monoclinic ordered Cd0.75Hg0.25S [Cm]
functional: DFT-PBE
remark: doubtful: it includes the strain energy of another functional's geometry
E_mix (ref. CdS and HgS, both P63mc): 2.007 meV/atom